First-principles data

[transition-state theory on r2SCAN+rVV10] hydrogenated amorphous Si network (H12Si108) in which 10% of the atoms are H, reaction Si-H + CH3OH → Si-OCH3 + H2 of one molecule with one Si-H bond, at a representative 1.49 Å bond whose attacked Si binds 1 H and 3 Si and whose leaving H binds 1 Si (remark: not checked against measurements; a learned potential made the glass; no tunnelling or back reaction): log₁₀(k_0/s⁻¹) at 25 °C, with the zero-point term absorbed into the prefactor k_0 = 13.9, log₁₀ k (k in s⁻¹, from the reactant complex, 400 °C) = -4.1, log₁₀(k_0/s⁻¹) at 400 °C, with the zero-point term absorbed into the prefactor k_0 = 12.7, log₁₀ k (k in s⁻¹, from the reactant complex, 900 °C) = 2.7, log₁₀(k_0/s⁻¹) at 900 °C, with the zero-point term absorbed into the prefactor k_0 = 12.3
[DD-RSH-CAM] C-type dysprosium oxide, palladium interstitial (remark: a lower state may be missing; less sure for a partly filled d or f shell; the host's gap may be too wide; this method missed its lab check): (4+/3+) level relative to the valence band maximum = 1.37 eV, (4+/3+) level's depth below the conduction band minimum = 5.36 eV, (3+/2+) level relative to the valence band maximum = 1.61 eV, (3+/2+) level's depth below the conduction band minimum = 5.11 eV, (2+/+) level relative to the valence band maximum = 2.90 eV, (2+/+) level's depth below the conduction band minimum = 3.83 eV
[HSE06 ΔSCF on r2SCAN geometries] zinc-blende GaP (F-43m), N on P's site next to interstitial H, charge +1, atom: N with 1 H at 1.03 Å and 3 Ga at 2.06 Å, part of the defect (remark: such values missed their lab check; one k-point can split like atoms by about 0.3 eV): N 1s core-level binding energy shift relative to substitutional N on the P site in charge state 0 = 0.89 eV
[transition-state theory on r2SCAN+rVV10] one adsorbed Fe atom on an Au(111) substrate (remark: this method missed its lab check on barriers; only a scale, as the barrier is under 3 kT): adatom hop rate per path along the easy diffusion direction at 250 °C = 2.1e+11 s⁻¹, adatom hop rate per path along the easy diffusion direction at 400 °C = 3.8e+11 s⁻¹
[r2SCAN with HSE06 band edges] CuAu-ordered GaAlAs2 (P-4m2), Nb on Ga's site, an ordered alloy: q_min (lowest stable charge state) = 0.00 e
[r2SCAN + defect scattering theory] ScAl (Pm-3m, #221), vacancy–oxygen defect pair (V_Al–O_i) (remark: not checked against measurements): dilute-limit defect resistivity per at.% = 19.8 μΩ cm per at.%
[r2SCAN ΔSCF on r2SCAN+rVV10 geometries] a-Al2O3 (7.2 F/nm²), Si atom (bonded to 2 N and 2 C) of intact adsorbed SiMe2(NMe2)2, adsorption density 0.90 nm⁻² (remark: not checked against measurements; one small patch, and a learned potential made the glass; the surface is metastable, as it has a lower form): Si 2p3/2 core-level shift relative to Si bonded to 2 N and 2 C in gas-phase SiMe2(NMe2)2 = 2.53 eV, initial-state part of the Si 2p3/2 shift (relative to Si bonded to 2 N and 2 C in gaseous SiMe2(NMe2)2) = 3.31 eV, final-state (screening) part of the Si 2p3/2 shift (relative to Si bonded to 2 N and 2 C in gaseous SiMe2(NMe2)2) = -0.78 eV
[r2SCAN meta-GGA] O vacancy near the interface of HfO2/SiO2 on the (110) surface of Si, 1.9 Å into the amorphous SiO2 from interface 1, the upper (110) face of Si against SiO2, at a site bonded to 2 Si, Fermi level at the VBM of Si, against O2 molecules (remark: one site in one model; the defect moves or rebonds away from this site; not converged with the cell's size; not checked against measurements): formation energy (q = +2) = 5.85 eV
[r2SCAN+rVV10] SiH(NMe2)3 adsorbed on bare monoclinic HfO2(001), coverage 0.95 per nm², intact (remark: the surface is metastable, as it has a lower form; at best metastable, as a reacted form is lower in r2SCAN+rVV10; a bond of the surface opens): adsorbate charge state from Bader charge analysis (net charge, electron gain negative) = 0.25 e, vacuum level shift ΔE_vac due to adsorption = -0.94 eV
[r2SCAN on r2SCAN+rVV10 geometries] bare Cu(111), N atom (bonded to 3 C and Al) of intact adsorbed AlH3(NEtMe2), coverage 1.14 per nm² (remark: at best metastable, as a reacted form is lower; the hole is probably overscreened in this small cell): Q_Bader of N (final state, incl. core-hole charge) = -1.20 e, adsorbate Bader electron gain in the core-hole state (overstates charge transfer) = 0.54
[rev-vdW-DF2] single Mg atom adsorbed on clean ZrN(100) (remark: the same calculation in r2SCAN+rVV10 missed its lab check on metal adatoms; the program warned about an electronic state): E_ads (vs. isolated atom, negative = bound) = -0.915 eV
[B3LYP-D4/C-PCM with no outer waters] [MoO3(C6H5O3)(OH)]2- (solvent: water), distorted octahedral, singlet, ligand bound by 1 carbonyl O and 1 phenolic O; ligand, in any protonation state: maltolate: highest normal-mode frequency (harmonic) = 3816 cm-1
[PBEsol ΔSCF on HSE06 geometries] o-Hf0.5Zr0.5O2(100) on a-SiO2, Hf atom (bonded to 6 O at 2.06 to 2.30 Å; 2.1 Å from the defect's centre; 4.0 Å into the orthorhombic Hf0.5Zr0.5O2 from the interface) at an O vacancy (charge -2; 4.5 Å into the orthorhombic Hf0.5Zr0.5O2 from the interface) in a stack (remark: atoms' shifts narrowly missed their lab check; one small model of the interface; the alloy is an ordered stand-in; the frozen core made Hf's shifts 21% too large in test molecules): Hf 4f core-level shift (CLS) referenced to the same atom in the defect-free cell = -0.88 eV, ΔE_B^initial(Hf 4f) vs. the same atom without the defect = -0.29 eV, core-hole screening contribution to the Hf 4f shift with respect to the same atom in the absence of the defect = -0.59 eV
[r2SCAN meta-GGA] S substituting for Si at the coincidence interface of tetragonal WSi2(110) with Ti-terminated TiN(111), one solute atom per 0.71 nm², matched at 4:9 surface cells, rotated by 0.2°, TiN strained by 1.2% and 0.4% (remark: not checked against measurements; an idealized interface, with no sites tried inside the TiN; the conductor would break within itself first): solute energy on the TiN fracture surface minus that on a substitutional site in bulk WSi2 = -4.64 eV
[r2SCAN+rVV10] hydroxylated α-cristobalite SiO2(101) (single silanols, 4.9 OH/nm²), reaction Ga-O-H* + GaMe3 → Ga-O-GaMe2* + CH4 (next cycle's ligand exchange; following O-H* + GaMe3 → O-GaMe2* + CH4 and then O-GaMe2* + H2O → O-GaMe(OH)* + CH4 and then O-GaMe(OH)* + H2O → O-Ga(OH)2* + CH4; the grafted Ga is bonded to one O and one OH of the surface), 1.63 nm² supercell (remark: this method missed its lab check on barriers; a higher saddle may lie on the way; a lower path may exist; the starting surface has a lower form): transition-state energy above the adsorbed reactants = 1.03 eV, energy of the activated complex with the isolated reactants taken as zero = 0.05 eV, E_a,rev (from adsorbed products) = 1.48 eV
[optB88-vdW//rev-vdW-DF2] the reaction Mo(cyclo[C(CHCH3)CHCHCHCH])* → Mo* + cyclo[C(CHCH3)CHCHCHCH]* on Mo(110) (remark: the same calculation in rev-vdW-DF2 missed its lab check; an adsorbate's ring lies on the surface, and has nearly left its metal): activation barrier relative to the adsorbed reactant = 0.12 eV
[rev-vdW-DF2] H-saturated Si(100)-2×1 (two H per dimer, one on each Si), band of the Si-H stretch of SiH bonded to three Si (the highest in wavenumber of 3 such; one mode per cell) at the reacting site after the step Si-H* + Ir(acac)3 → Si-Ir(acac)2* + Hacac, cell area 1.2 nm² (remark: not checked against measurements; the product may have lower forms): infrared intensity per cell for polarization perpendicular to the surface = 6.7 km/mol
[HSE06 hybrid DFT] AlSb (aluminum antimonide), gadolinium atom occupying an aluminum lattice site (remark: this charge state isn't settled): nearest-neighbour distance d_NN of Gd (neighbour: Sb), charge +2 = 3.03 Å, Δr(Gd) from the lattice site, q = +2 = 1.21 Å, nearest-neighbour distance d_NN of Gd (neighbour: Sb), charge +1 = 2.96 Å, Δr(Gd) from the lattice site, q = +1 = 0.81 Å, nearest-neighbour distance d_NN of Gd (neighbour: Sb), charge 0 = 2.91 Å, Δr(Gd) from the lattice site, q = 0 = 1.78 Å
[r2SCAN meta-GGA] an O vacancy near the interface of Al2O3 on In-terminated InP(001), 5.8 Å into the amorphous Al2O3 from interface 1, the upper cation-terminated (001) face of InP against Al2O3, total charge +1, reaction: H in the O vacancy → the vacancy + H on a nearby anion (remark: one path at one site in one model; the products have a lower arrangement; not checked against measurements): barrier height for the reverse reaction = 0.07 eV, energy change of the reaction (products minus reactants) = 2.31 eV
[r2SCAN+rVV10] pristine anatase TiO2(001), etch step *OH + *OH → *O + H2O(g) (H2O forming from OH and a neighbouring OH; once the site has reacted with 2 HCl), 1.28 nm² surface cell (remark: the reference surface relaxed to a lower form; the saddle covers only a later part of the step; the surface is metastable, as it has a lower form): Bader charge of the reacting H atom at the transition state = 0.64 e
[HSE06 hybrid DFT] Ge (germanium), aluminum–aluminum defect pair (Al_Ge–Al_Ge), M_tot = 1 μ_B at q = -1, M_tot = 0 μ_B at q = -2 (remark: the pair isn't bound at some charges; such energies were too low in their lab check): vertical emission energy for radiative capture of an electron by the defect in charge state -1 = 0.30 eV, vertical optical ionization energy, hole to the valence band, initial charge state -1 = 0.49 eV
[HSE06 on r2SCAN geometries] non-crystalline In–Ga–Zn oxide with [In]:[Ga]:[Zn] = 5:1:6, O atom (bonded to 2 In and 2 Zn; 3.43 Å from the defect) at an O vacancy holding two H (charge +2; as one H on metal and a hydroxyl; the missing O was bonded to 1 In and 2 Zn; nearest metals Zn at 1.9 Å, Zn at 2.0 Å, In at 2.2 Å, Zn at 2.7 Å and Zn at 3.1 Å) (remark: such values missed their lab check; a learned potential made the glass): ¹⁷O quadrupolar coupling constant C_Q = -3.08 MHz
[HSE06 hybrid DFT] P on Si's site near the interface of SiO2 on Si(001) (model 3), Si side of interface 1, d = 0.3 Å (remark: one site in one model; this method missed its lab check): thermodynamic charge-state transition energy (+1/0) from the top of the silicon valence band = 1.08 eV
[PBEsol + non-self-consistent spin-orbit coupling on rescaled r2SCAN geometries] TaC (tantalum carbide) (Fm-3m, #225), free-standing 1.93 nm thick (111) film, 15-atomic-layer slab, Ta termination on both surfaces, 300 K, current ∥ [10-1] (remark: not checked against measurements): Sharvin conductance per width G_Sh/W at a Fermi-level offset of -0.2 eV = 13.9 G₀/nm, Sharvin conductance per width G_Sh/W at a Fermi-level offset of -0.1 eV = 14.4 G₀/nm, Sharvin conductance per width G_Sh/W at a Fermi-level offset of +0.1 eV = 12.5 G₀/nm, Sharvin conductance per width G_Sh/W at a Fermi-level offset of +0.2 eV = 13.4 G₀/nm